{"formula": "junction between ZnCdSe (Zn fraction 0.1875) and Hg₀.₁₂₅Cd₀.₈₁₂₅Mg₀.₀₆₂₅S₀.₉₃₇₅Se₀.₀₆₂₅, strained to InP (001)", "xc": "HSE06 + spin-orbit coupling", "electron barrier from the first layer into the second [eV]": -0.0767, "hole barrier from the first layer into the second [eV]": 0.479, "calculated first layer's gap [eV]": 1.46, "calculated second layer's gap [eV]": 1.86}
{"formula": "SiC (110) [F4̄3m] on a Ge₂Sb₂Te₅ (0001) [P3̄m1] substrate, coincidence cell 2", "xc": "r2SCAN+rVV10 with HSE06 band edges", "valence offset (film less substrate) [eV]": -1.45, "conduction offset (film less substrate) [eV]": 0.445}
{"formula": "B₆As (101̄1) [R3̄m]/MgO (100) [Fm3̄m] stack", "xc": "r2SCAN+rVV10", "work of separation [J/m²]": 0.417, "shortest distance across [Å]": 2.77, "interface dipole [eV]": 0.143}
{"formula": "a-ZrO₂–Ti₃Mg interface", "xc": "r2SCAN meta-GGA", "remark": "a learned potential made the glass; this method failed a lab check: effective work function on HfO₂", "effective work function [eV]": 3.61}
{"formula": "CaCN₂ (011̄2) [R3̄m] on a ZnS (100) [F4̄3m] substrate, coincidence cell 2", "xc": "r2SCAN+rVV10 with HSE06 band edges", "valence offset (film less substrate) [eV]": -0.379, "conduction offset (film less substrate) [eV]": 1.07}
{"formula": "film of Tb on CdTe (001)", "xc": "r2SCAN with HSE06 band edges", "remark": "this method failed a lab check: a barrier's change between two contacts on one III–V crystal; this method failed a lab check: a barrier's change between two nitrides or other such compounds on Si or Ge; 4f levels left out", "electron barrier [eV]": 0.118, "hole barrier [eV]": 1.13}
{"formula": "ScAlN₂ (110) [Pmc2₁] [wurtzite (10-10)]/Li₃NbO₄ (110) [I4̄3m] stack", "xc": "r2SCAN+rVV10", "work of separation [J/m²]": 1.27, "shortest distance across [Å]": 1.89, "interface dipole [eV]": 0.329}
{"formula": "Nb₃Te (100) [Pm3̄n]/MgGeP₂ (001) [I4̄2d]", "xc": "r2SCAN+rVV10 with HSE06 band edges", "remark": "this method failed a lab check: a barrier's change between two metals on one substrate", "electron barrier [eV]": 0.711, "hole barrier [eV]": 1.37}
{"formula": "Im-3m Na(100) on Im-3m K(100)", "xc": "r2SCAN+rVV10", "work of separation [J/m²]": 0.273, "shortest distance across [Å]": 3.63, "contact potential [eV]": 0.471}
{"formula": "MoTe₂ (001) [P2₁/m]/LaBr₃ (101̄1) [P6₃/m] stack", "xc": "r2SCAN+rVV10", "remark": "this method failed a lab check: work of separation", "work of separation [J/m²]": 0.179}
{"formula": "FePt (101) [P4/mmm]/Cu₃Au (111) [Pm3̄m] stack", "xc": "r2SCAN+rVV10", "work of separation [J/m²]": 3.51, "shortest distance across [Å]": 2.64, "contact potential [eV]": -0.213}
{"formula": "PbSe (100) [Fm3̄m] on a MgSb₂O₆ (100) [P4₂/mnm] substrate", "xc": "r2SCAN+rVV10 with HSE06 band edges", "valence offset (film less substrate) [eV]": 2.94, "conduction offset (film less substrate) [eV]": -0.0173}
{"formula": "As₂Au", "sg": "C2/c, No. 15", "xc": "r2SCAN meta-GGA", "volume [Å³/atom]": 21.9}
{"formula": "CdTe (110) [F4̄3m] on a ScPdSb (110) [F4̄3m] substrate", "xc": "r2SCAN+rVV10 with HSE06 band edges", "valence offset (film less substrate) [eV]": -1.53, "conduction offset (film less substrate) [eV]": -0.637}
{"formula": "junction between GaAs and Al₀.₃₁₂₅Ga₀.₆₈₇₅As₀.₈₁₂₅P₀.₁₈₇₅, strained to GaAs (001)", "xc": "HSE06 + spin-orbit coupling", "electron barrier from the first layer into the second [eV]": 0.322, "hole barrier from the first layer into the second [eV]": 0.238, "calculated first layer's gap [eV]": 1.30, "calculated second layer's gap [eV]": 1.86}
{"formula": "film of PtGe₂ on Ge (100)", "xc": "r2SCAN with HSE06 band edges", "electron barrier [eV]": 0.743, "hole barrier [eV]": -0.0908}
{"formula": "CuAl₂ (211) [I4/mcm]/Ti₅Te₄ (100) [I4/m] stack, coincidence cell 3", "xc": "r2SCAN+rVV10", "work of separation [J/m²]": 0.758, "shortest distance across [Å]": 2.53, "contact potential [eV]": 0.490}
{"formula": "junction between PbSnO₃ and Sr₀.₅Ca₀.₅SnO₃, strained to Sr₀.₅Ca₀.₅Zr₀.₂₅Sn₀.₇₅O₃ (001)", "xc": "a dielectric-dependent hybrid + spin-orbit coupling", "hole barrier from the first layer into the second [eV]": 1.29, "calculated first layer's gap [eV]": 3.07, "calculated second layer's gap [eV]": 4.57}
{"formula": "InGaO₃ (0001) [P6₃/mmc]/HfSe₂ (0001) [P3̄m1] stack", "xc": "r2SCAN+rVV10", "work of separation [J/m²]": 0.253, "shortest distance across [Å]": 3.10, "interface dipole [eV]": -1.07}
{"formula": "BPd₂", "sg": "Pnnm, No. 58", "xc": "r2SCAN meta-GGA", "magnetic moment [μB/atom]": 0.00}
{"formula": "Zn2Sn2AsP3", "sg": "C2", "xc": "r2SCAN meta-GGA", "density [g/cm³]": 4.79, "energy above competing phases [meV/atom]": 3, "cohesive energy [eV/atom]": 3.08}
{"formula": "AlSb (111)B [F4̄3m]/MoS₂ (0001) [P6₃/mmc] stack", "xc": "r2SCAN+rVV10", "work of separation [J/m²]": 0.258, "shortest distance across [Å]": 3.63, "interface dipole [eV]": 0.000315}
{"formula": "ordered Mg₀.₅Hg₀.₅SnP₂", "sg": "I4̄, No. 82", "xc": "r2SCAN meta-GGA", "volume [Å³/atom]": 25.2}
{"formula": "Ti₂InN (0001) [P6₃/mmc]/Cu (111) [Fm3̄m] stack, coincidence cell 2", "xc": "r2SCAN+rVV10", "work of separation [J/m²]": 4.39, "shortest distance across [Å]": 2.47, "contact potential [eV]": -0.0333}
{"formula": "HfN₅Sc₄", "sg": "Immm, No. 71", "xc": "r2SCAN meta-GGA", "volume [Å³/atom]": 11.4}
{"formula": "HfIr₃ (111) [Pm3̄m]/Ar (111) [Fm3̄m]", "xc": "r2SCAN+rVV10 with HSE06 band edges", "remark": "this method failed a lab check: a barrier's change between two metals on one substrate", "electron barrier [eV]": 3.89, "hole barrier [eV]": 6.52}
{"formula": "Au (100) [Fm3̄m]/In₂S₃ (001) [I4₁/amd]", "xc": "r2SCAN+rVV10 with HSE06 band edges", "remark": "this method failed a lab check: a barrier's change between two metals on one substrate", "electron barrier [eV]": 0.151, "hole barrier [eV]": 1.78}
{"formula": "R-3m TlErS2(0001) on P63/mmc MoSe2(0001)", "xc": "r2SCAN+rVV10 with HSE06 band edges", "remark": "4f levels left out", "valence offset (film less substrate) [eV]": 1.23, "conduction offset (film less substrate) [eV]": 1.64}
{"formula": "Ag (111) [Fm3̄m]/CaBr₂ (110) [Pnnm] stack", "xc": "r2SCAN+rVV10", "shortest distance across [Å]": 2.90, "interface dipole [eV]": 0.139}
{"formula": "ErAs (100) [Fm3̄m]/PbSe (110) [Fm3̄m] stack, coincidence cell 3", "xc": "r2SCAN+rVV10", "remark": "this method failed a lab check: work of separation", "work of separation [J/m²]": 0.647}
{"formula": "Ag2SiTe3", "sg": "Imm2", "xc": "r2SCAN+rVV10", "volume [Å³/atom]": 29.9}
{"formula": "Na(110) on ZrO2(001) (tetragonal zirconia structure)", "xc": "r2SCAN+rVV10", "remark": "this method failed a lab check: a work of adhesion's change between two substrates", "work of separation [J/m²]": 0.770, "work of adhesion (at most twice the metal's surface energy) [J/m²]": 0.526, "contact angle [degrees]": 0}